With r2SCAN, we obtain for the (010) facet of monoclinic calcium scandium gallium oxide (Ca4ScGa3O10) (#14) an ionization potential of 6.12 eV.
Calculations on hexagonal Sc2GeN(10-10) surface (#194) with r2SCAN yield an E_surf of 1.26 J m-2.
With r²SCAN+rVV10, we obtain for the (-111) surface of NaMgAl13Te20 (P1) (remark: may be polar) an E_surf of 0.42 J m-2.
Calculations on the (10-11) surface of Ti3Mo2Ru2 (R-3m) with r2SCAN yield an E_surf of 3.00 J m-2.
With HSE06, we obtain for hexagonal Li-Mg-Ni-Zn compound LiMgNiZn3 (#186) a cell volume per atom of 15.1 Å³ per atom.
With r2SCAN, we obtain for hexagonal Lu2TaC2Sb (#194) a bulk modulus K of 144 GPa.
Calculations on orthorhombic Si (#52) with r2SCAN yield a net magnetization of 0.00 μB per atom.
Calculations on monoclinic Rb2Ge2SiO7 (#4) with HSE06 yield a calculated min. direct gap of 5.03 eV.